With HSE06 hybrid DFT, we obtain for an oxygen-site vacancy in cristobalite-type GeO2 (space group P4_12_12, tetragonal) a (0/2+) level relative to the valence band maximum of 1.82 eV and a (0/2+) level's depth below the conduction band minimum of 3.62 eV.
Calculations on fluorine replacing oxygen in Cd2H2O6S (space group C2/c, monoclinic) (8f site at (0.18, 0.13, 0.8)) with r2SCAN with HSE06 band edges yield a (1−/1+) level relative to the valence band maximum of 3.76 eV and a (1−/1+) level's depth below the conduction band minimum of 0.81 eV.
With r2SCAN with HSE06 band edges, we obtain for magnesium replacing indium in GaIn7O12 (space group C2/c, monoclinic) (4a site at (0, 0, 0)) (remark: further charges may be stable) a (1−/0) level relative to the valence band maximum of 0.82 eV and a (1−/0) level's depth below the conduction band minimum of 1.84 eV.
With HSE06 hybrid DFT, we obtain for a vacancy of Hf next to interstitial H in monoclinic HfO2 (space group P21/c) a (3−/1−) level relative to the valence band maximum of 1.79 eV and a (3−/1−) level's depth below the conduction band minimum of 3.90 eV.
Calculations on a hydrogen interstitial in Cd2MgS3 (space group Imm2, orthorhombic) with r2SCAN with HSE06 band edges yield a (1−/1+) level relative to the valence band maximum of 2.19 eV and a (1−/1+) level's depth below the conduction band minimum of 0.59 eV.
Calculations on nitrogen replacing selenium in BiSb3Se6 (space group P2_1/m, monoclinic) (crystallographic site 2e, x/a = 0.61, y/b = 0.25, z/c = 0.44) with HSE06 hybrid DFT yield a (1−/0) level relative to the valence band maximum of 0.00 eV and a (1−/0) level's depth below the conduction band minimum of 0.83 eV.
With r2SCAN with HSE06 band edges, we obtain for selenium replacing arsenic in AsCaCu (space group P6_3/mmc, hexagonal) a (0/1+) level relative to the valence band maximum of 0.49 eV and a (0/1+) level's depth below the conduction band minimum of 0.02 eV.
With HSE06 hybrid DFT, we obtain for a hydrogen interstitial in C7Y4 (space group P2_1/c, monoclinic) a (0/1+) level relative to the valence band maximum of 0.32 eV and a (0/1+) level's depth below the conduction band minimum of 0.00 eV.
With HSE06 hybrid DFT, we obtain for silicon replacing aluminum in AlBCu2S4 (space group I-4, tetragonal) a (1−/1+) level relative to the valence band maximum of 2.25 eV and a (1−/1+) level's depth below the conduction band minimum of 0.75 eV.
Calculations on Fe on Mg's site in Sr2MgAs2 (space group Cmc21) with HSE06 hybrid DFT yield a (0/1+) level relative to the valence band maximum of 0.19 eV, a (0/1+) level's depth below the conduction band minimum of 1.66 eV, a (1−/0) level relative to the valence band maximum of 1.62 eV and a (1−/0) level's depth below the conduction band minimum of 0.23 eV.
Calculations on potassium replacing barium in AlBaGaTe4 (space group P4/nbm, tetragonal) with r2SCAN+rVV10 with HSE06 band edges yield a (1−/0) level relative to the valence band maximum of 0.07 eV and a (1−/0) level's depth below the conduction band minimum of 1.59 eV.
Calculations on fluorine replacing sulfur in CuInS4Si (space group I-4, tetragonal) with HSE06 hybrid DFT yield a (0/1+) level relative to the valence band maximum of 1.81 eV, a (0/1+) level's depth below the conduction band minimum of 0.91 eV, a (1−/0) level relative to the valence band maximum of 2.03 eV and a (1−/0) level's depth below the conduction band minimum of 0.69 eV.